Simulation summary

When a Br atom (bonded to 2 Ni and Al of the surface) of reacted SiBr4 (split into Br3Si (on Al and Ni) and Br (on Al and Ni)) on bare NiAl(110) surface (θ = 1.08 nm⁻²) is calculated with RPBE ΔSCF on r2SCAN+rVV10 geometries (remark: not checked against measurements; other products may be lower), the core-level Br 3d5/2 binding-energy shift (relative to Br bonded to Si in gaseous SiBr4, after adding the adsorbate-free surface's work function) is -2.49 eV.
We ran r2SCAN ΔSCF on r2SCAN+rVV10 geometries on a Br atom (bonded to 2 Zn of the surface; accepting an H bond from O) of reacted HBr (split into Br (on Zn) and H (on O)) on hydroxylated wurtzite ZnO(0001), with 5.6 bridging OH per nm² (coverage 0.92 per nm²) (remark: not checked against measurements; the slab has an unscreened polarization field; other products may be lower) and found that its core-level Br 3d5/2 binding-energy shift (relative to Br bonded to H in gaseous HBr) is -5.05 eV, its initial-state part of the Br 3d5/2 shift (relative to Br bonded to H in gaseous HBr) is -2.44 eV and its final-state (screening) part of the Br 3d5/2 shift (relative to Br bonded to H in gaseous HBr) is -2.61 eV.
We ran RPBE ΔSCF on r2SCAN+rVV10 geometries on a Br atom (in BrSi; bonded to Si) of reacted SiBr4 (split into BrSi (on Ru) and 3 × Br (on Ru)) on bare Ru(0001) (coverage 0.99 per nm²) (remark: not checked against measurements; other products may be lower) and found that its core-level Br 3d5/2 binding-energy shift (relative to Br bonded to Si in gaseous SiBr4, after adding the adsorbate-free surface's work function) is -2.40 eV.
When a Br atom (bonded to 3 Ir of the surface) of reacted HBr (split into Br (on Ir) and H (on Ir)) on clean Ir(111) (θ = 0.98 nm⁻²) is calculated with r2SCAN ΔSCF on r2SCAN+rVV10 geometries (remark: not checked against measurements; other products may be lower), the core-level Br 3d5/2 binding-energy shift (relative to Br bonded to H in gaseous HBr, after adding the adsorbate-free surface's work function) is -2.55 eV, the initial-state part of the Br 3d5/2 shift (relative to Br bonded to H in gaseous HBr, after adding the adsorbate-free surface's work function) is 1.78 eV and the final-state (screening) part of the Br 3d5/2 shift (relative to Br bonded to H in gaseous HBr, after adding the adsorbate-free surface's work function) is -4.33 eV.
We ran HSE06 ΔSCF on r2SCAN+rVV10 geometries on a Br atom (bonded to Ti; accepting 2 H bonds from N; one of 4 alike) of intact adsorbed TiBr4 on β-Si3N4(0001) surface with 6.0 NH2 and 6.0 NH groups per nm² (θ = 0.67 nm⁻²) (remark: not checked against measurements; less sure, as electrons probably drifted into a level that the hole pulls down) and found that its core-level Br 3d5/2 binding-energy shift (relative to Br bonded to Ti in gaseous TiBr4) is -3.12 eV.
We ran r2SCAN ΔSCF on r2SCAN+rVV10 geometries on a Br atom (bonded to Hf of the surface; accepting an H bond from N, accepting 2 H bonds from O) of reacted HBr (split into Br (on Hf) and H (on O)) on aminated monoclinic HfO2(001), with 3.8 bridging NH2 and 3.8 bridging OH per nm² (coverage 0.95 per nm²) (remark: not checked against measurements; the surface is metastable, as it has a lower form; other products may be lower) and found that its core-level Br 3d5/2 binding-energy shift (relative to Br bonded to H in gaseous HBr) is -4.52 eV, its initial-state part of the Br 3d5/2 shift (relative to Br bonded to H in gaseous HBr) is -2.21 eV and its final-state (screening) part of the Br 3d5/2 shift (relative to Br bonded to H in gaseous HBr) is -2.31 eV.
We ran r2SCAN ΔSCF on r2SCAN+rVV10 geometries on a Br atom (bonded to 3 Cu of the surface) of reacted BBr3 (split into BBr2 (on Cu) and Br (on Cu)) on clean Cu(111) (θ = 1.14 nm⁻²) (remark: not checked against measurements; other products may be lower) and found that its core-level Br 3d5/2 binding-energy shift (relative to Br bonded to B in gaseous BBr3, after adding the adsorbate-free surface's work function) is -3.18 eV, its initial-state part of the Br 3d5/2 shift (relative to Br bonded to B in gaseous BBr3, after adding the adsorbate-free surface's work function) is -0.11 eV and its final-state (screening) part of the Br 3d5/2 shift (relative to Br bonded to B in gaseous BBr3, after adding the adsorbate-free surface's work function) is -3.07 eV.
When a Br atom (bonded to Al of the surface) of reacted SiBr4 (split into Br3Si (on Al and O) and Br (on Al)) on bare (0001) surface of α-Al2O3 (θ = 0.73 nm⁻²) is calculated with HSE06 ΔSCF on r2SCAN+rVV10 geometries (remark: not checked against measurements; other products may be lower), the core-level Br 3d5/2 binding-energy shift (relative to Br bonded to Si in gaseous SiBr4) is -3.45 eV.
When a Br atom (bonded to Ti of the surface) of reacted HBr (split into Br (on Ti) and H (on Si and Ti)) on clean C54 TiSi2(001) surface (θ = 0.64 nm⁻²) is calculated with PBEsol ΔSCF on r2SCAN+rVV10 geometries (remark: not checked against measurements; the thin slab distorts; the surface is metastable, as it has a lower form; other products may be lower), the core-level Br 3d5/2 binding-energy shift (relative to Br bonded to H in gaseous HBr, after adding the adsorbate-free surface's work function) is -4.95 eV.
When a Br atom (bonded to 3 Co of the surface) of reacted HBr (split into Br (on Co) and H (on Co)) on clean Co(0001) (θ = 1.19 nm⁻²) is calculated with RPBE ΔSCF on r2SCAN+rVV10 geometries (remark: not checked against measurements; other products may be lower), the core-level Br 3d5/2 binding-energy shift (relative to Br bonded to H in gaseous HBr, after adding the adsorbate-free surface's work function) is -3.46 eV.
We ran PBEsol ΔSCF on r2SCAN+rVV10 geometries on a Br atom (bonded to Ta of the surface) of reacted HBr (split into Br (on Ta) and H (on Ta)) on TaN(100) (cubic, clean, distorted) (θ = 0.65 nm⁻²) (remark: not checked against measurements; the thin slab distorts; the surface is metastable, as it has a lower form; the slab is probably too thin, so it may be 0.4 eV off; other products may be lower) and found that its core-level Br 3d5/2 binding-energy shift (relative to Br bonded to H in gaseous HBr, after adding the adsorbate-free surface's work function) is -5.11 eV.
We ran RPBE ΔSCF on r2SCAN+rVV10 geometries on a Br atom (bonded to Si of the surface; one of 2 alike) of reacted Br2 (split into 2 × Br (on Si)) on bare NiSi(010), in the setting Pnma, whose b is the shortest axis (coverage 0.89 per nm²) (remark: not checked against measurements; the thin slab distorts; the surface is metastable, as it has a lower form; other products may be lower) and found that its core-level Br 3d5/2 binding-energy shift (relative to Br bonded to Br in gaseous Br2, after adding the adsorbate-free surface's work function) is -4.01 eV.